{"compound": "antifluorite Li2Po", "method": "r²SCAN+rVV10", "computed min. direct gap [eV]": 2.54, "computed energy gap including spin-orbit interaction [eV]": 1.76}
{"compound": "InSe", "space_group": "Pnnm, No. 58", "measured": "InSe (hexagonal layered): smallest direct gap 1.4 eV; InSe (phase not stated): band gap 1.2 eV", "method": "HSE", "computed min. direct gap [eV]": 1.86, "computed energy gap including spin-orbit interaction [eV]": 1.17}